Computed values

Rh in No. 225, Sb randomly substituted for Rh, defect-to-lattice-site ratio 2.9:100
functional: DFT-PBEsol
typical distance from Sb to the nearest Sb: 4.20 Å
typical distance from Sb to the nearest Rh: 2.68 Å
typical distance from Rh to the nearest Rh: 2.65 Å